We ran r²SCAN+rVV10 on a rearranged form of fluorinated rutile TiO2(110), with terminal F and bridging F, after replacing 5.2 O per nm² by 2 F each (1.15 nm^2 surface supercell) (remark: a rebuilt layer, which a real surface needn't reach; from a provisional projection; sensitive to the slab's thickness) and found that its mean F-Ti ICOHP for added fluorine bonded to 2 Ti is -3.23 eV and its average covalent bond order ICOBI between F and Ti for newly added F bonded to 2 Ti is 0.39.